Computed values

With r²SCAN with HSE06 band edges, we obtain for interstitial O in Zn3(AsO4)2 (P21/c) (in the growth that favours it most) a formation energy (EF = Eg/2) of 2.79 eV.